Simulation summary

According to r2SCAN meta-GGA, K3SbO3 (P213, no. 198) has a mean on site force constant (K) of 43 N/m, a mean on site force constant (Sb) of 410 N/m and a mean on site force constant (O) of 151 N/m.